Computed values

crystal & space group & case & theory & remark & substitutional energy [eV] \\
\hline
NbWSe$_3$Te & No. 156 & bismuth at the niobium position (BiNb), sublattice concentration 1/4 & vdW-DF-cx & doubtful: it includes the strain energy of another functional's geometry & 3.39 \\
Al$_3$NPAs & No. 156 & tellurium at the phosphorus position (TeP), sublattice concentration 1/4 & MACE-MPA-0+D3(BJ) (machine-learned potential) & - & 1.24 \\
Nb$_3$AlCN$_3$ & No. 25 & phosphorus at the carbon position (PC), sublattice concentration 1/4 & SevenNet-l3i5 (machine-learned potential) & - & 0.55 \\
WMoSe4 & - & Ta substituting for W in a sheet, 1 in 6 & DFT-PBE & doubtful & -0.65 \\
Co$_4$GeSi$_3$ & No. 146 & platinum at the cobalt position (PtCo) (next to 6 Co, 1 Ge and 6 Si), sublattice concentration 1/16 & DFT (LDA) & doubtful: it includes the strain energy of another functional's geometry & 0.66 \\
Ga$_4$PAs$_3$ & No. 160 & silicon at the gallium position (SiGa) (site 4 of 4), biaxial ε$_∥$ = -0.5% in (0001) ({111} in cubic indices), 1/16 substitution & DFT-PBE & doubtful & 1.15 \\
TaNbN & No. 157 & oxygen at the nitrogen position (ON) (site 1 of 2), sublattice concentration 1/9 & DFT-PBEsol & - & -0.40 \\
NaBiTi2O6 & R3 & Sb substituting for Ti (3-fold site), 1 in 8 & AM05 & doubtful: it includes the strain energy of another functional's geometry & 6.09 \\
TaNbCo$_6$ & No. 225 & zirconium at the tantalum position (ZrTa), sublattice concentration 1/4 & rev-vdW-DF2 & doubtful: it includes the strain energy of another functional's geometry & 0.38 \\
Ti$_2$PtPdSi$_2$ & No. 31 & gallium at the silicon position (GaSi) (next to 1 Pd, 3 Pt and 5 Ti), sublattice concentration 1/8 & DFT-PBE & - & 0.90 \\
BaSrTi2O6 & R3m & Ni substituting for Ti (site 1 of 2), 1 in 8 & DFT-PBEsol & - & 8.38 \\
Cd$_3$ZnS$_2$Te$_2$ & No. 35 & gold at the zinc position (AuZn), sublattice concentration 1/4 & MACE-MPA-0 (machine-learned potential) & - & 1.39 \\
B1 PbTe & - & antimony at the tellurium position (SbTe), sublattice concentration 1/16 & SCAN & doubtful: it includes the strain energy of another functional's geometry & 1.26 \\
Ge$_2$Si$_5$C & No. 82 & arsenic at the silicon position (AsSi) (next to 4 Si), sublattice concentration 1/20 & vdW-DF-cx & doubtful: it includes the strain energy of another functional's geometry & 0.23 \\
Ca$_2$Au$_2$Pb & No. 127 & indium at the lead position (InPb), sublattice concentration 1/6 & DFT (LDA) & - & -0.09 \\
HfSnS2Se2 & P3m1 & Ga substituting for Sn, 1 in 4 & DFT (LDA) & doubtful: it includes the strain energy of another functional's geometry & 0.17 \\
PbSrTi2O6 & P4mm & Sc substituting for Sr, 1 in 4 & PET-OMat-S (machine-learned potential) & - & -0.20 \\
Ge$_2$Sb$_4$SeTe$_7$ & No. 1 & bismuth at the antimony position (BiSb) (site 3 of 4), sublattice concentration 1/8 & DFT (LDA) & doubtful: it includes the strain energy of another functional's geometry & -0.20 \\
macedonite (PbTiO$_3$) & - & indium at the titanium position (InTi), sublattice concentration 1/6 & PET-OMAD-S (machine-learned potential) & doubtful: it relaxed to a cell whose proportions differ from the given one's by over 8% & 5.91 \\
Co2HfSi2 & I4/mmm & Ni substituting for Co, 1 in 10 & DFT (LDA) & doubtful: it includes the strain energy of another functional's geometry & 0.16 \\
W3MoSSe7 & P3m1 & Ta substituting for W (site 3 of 3), 1 in 9 & DFT-PBE & doubtful: it includes the strain energy of another functional's geometry & -0.71 \\
Mo$_6$IrAu & No. 200 & platinum at the gold position (PtAu), sublattice concentration 1/4 & SevenNet-l3i5 (machine-learned potential) & - & -1.06 \\
NaTh3 & Pm-3m & Y substituting for Na, 1 in 8 & DFT-r2SCAN & - & -1.33 \\
GeSb2SeTe3 & - & I substituting for Te (next to 3 Ge) in a sheet, 1 in 12 & DFT-PBEsol & - & -0.29 \\